Calculated properties

Ag1 Cu1 Sn1 Y2 (Amm2) (at p = 4 GPa) was studied in PET-OMAD-S (machine-learned potential) (remark: without LO-TO splitting), where its ω_max(Γ) equals 211 cm⁻¹.
stannite Cu2HgGeS4 (I-42m) (+3.38% shear strain between [001] and [110]) was studied in optPBE-vdW, where its E_strain equals 2.483 meV per atom and its τ_shear equals 1.128 GPa.
Within PET-OMat-S (machine-learned potential), Co5 Fe1 Te6 (R-3) is found to have a speed of sound (shear waves, polycrystal) of 2.391 km/s and a Debye temperature (elastic) of 305.6 K.
Within AM05, Ge1 Sr1 Ti1 (P4/nmm) (lattice fixed to that of SrMnGe) is found to have a magnetization M of 0.17 μB per atom.